Simulation summary

compound, space group, theory, density of states N(E) averaged over approximately EF ± 0.4 eV [states/eV per atom]
WSi5C6, P3m1, r2SCAN meta-GGA, 0.163